First-principles data

CdZnTe₂ (#8), n-type conduction; r²SCAN with spin–orbit coupling; Seebeck coefficient at 300 K (doping 1e+18 per cm³): -213 μV/K; Seebeck coefficient at 300 K (doping 1e+19 per cm³): -71 μV/K; Seebeck coefficient at 300 K (doping 1e+20 per cm³): -26 μV/K
diniobium carbide (#164), n-type conduction; r²SCAN with spin–orbit coupling (remark: The undoped crystal's own electrons and holes change the coefficient by 10 μV/K or more up to 10²¹ per cm³ at 300 K, up to 10²¹ at 600 K and up to 10²¹ at 900 K, and the second set's often at heavier doping and lower temperature too. Those values hang on the overlap, and on giving electrons and holes the same relaxation time. r2SCAN can close a real gap. HSE06 gives these bands no gap); Seebeck coefficient at 300 K (doping 1e+18 per cm³): -24 μV/K; Seebeck coefficient at 300 K (doping 1e+19 per cm³): -25 μV/K; Seebeck coefficient at 300 K (doping 1e+20 per cm³): -25 μV/K; Seebeck coefficient at 300 K (doping 1e+21 per cm³): -25 μV/K
palladium sulfate (#15), n-type conduction; r²SCAN with spin–orbit coupling (remark: The undoped crystal's own electrons and holes change the coefficient by 10 μV/K or more up to 10¹⁸ per cm³ at 900 K, and the second set's often at heavier doping and lower temperature too. Those values hang on the gap, and on giving electrons and holes the same relaxation time. r2SCAN usually makes a gap too narrow. HSE06 gives these bands a gap of 3.15 eV); Seebeck coefficient at 300 K (doping 1e+18 per cm³): -673 μV/K; Seebeck coefficient at 300 K (doping 1e+19 per cm³): -475 μV/K; Seebeck coefficient at 300 K (doping 1e+20 per cm³): -280 μV/K; Seebeck coefficient at 300 K (doping 1e+21 per cm³): -105 μV/K
Ba2Bi2O2Se3 (C2/m), electrons; r²SCAN with spin–orbit coupling (remark: The undoped crystal's own electrons and holes change the coefficient by 10 μV/K or more up to 10¹⁸ per cm³ at 900 K, and the second set's often at heavier doping and lower temperature too. Those values hang on the gap, and on giving electrons and holes the same relaxation time. r2SCAN usually makes a gap too narrow. HSE06 gives these bands a gap of 1.42 eV); Seebeck coefficient at 300 K (doping 1e+18 per cm³): -571 μV/K; Seebeck coefficient at 300 K (doping 1e+19 per cm³): -373 μV/K; Seebeck coefficient at 300 K (doping 1e+20 per cm³): -179 μV/K; Seebeck coefficient at 300 K (doping 1e+21 per cm³): -24 μV/K